Simulation summary

CsZnBiF₆ in P312, trigonal was studied in LDA (remark: doubtful), where its hole mass (harmonic mean over directions) equals 6.302 m_e.

HgZn3SeTe3 in P3m1 was studied in PBEsol, where its lowest optical phonon at the zone centre (negative if imaginary) equals 22.25 cm⁻¹.

Y₂C₃N₆ in C2/m, monoclinic was studied in GLLB-SC (remark: doubtful), where its hole mass (harmonic mean over directions) equals 2.467 m_e.

Within RPA@PBEsol, HfTiMoAu in P4mm (remark: doubtful: it includes the strain energy of another functional's geometry) is found to have a formation energy of -0.33 eV/atom.

VTaCSe₂ in P3m1, trigonal was studied in LDA (VWN), where its density of states within about 0.2 eV of the Fermi level equals 0.226 states/eV per atom.

Pd₂PtSn in P4/mmm, tetragonal (-1.5% equibiaxial strain in (001)) was studied in HISS (remark: without LO-TO splitting), where its highest zone-center phonon frequency equals 216 cm-1.

SrNiAuAg in R3m, rhombohedral was studied in PBEsol+DMFT, where its largest lasting moment of a d shell in the paramagnet equals 0.190 μB, its largest instantaneous moment of a d shell equals 0.934 μB and its mass enhancement of the quasiparticles equals 1.488.

CsK2OCl in P4/mbm was studied in SevenNet-l3i5 (machine-learned potential), where its shear modulus (Hill average) equals 9.91 GPa, its Young's modulus (Hill average) equals 24.53 GPa, its elastic constant C11 equals 32.55 GPa, its elastic constant C12 equals 6.45 GPa, its elastic constant C13 equals 6.66 GPa and its elastic constant C33 equals 35.58 GPa.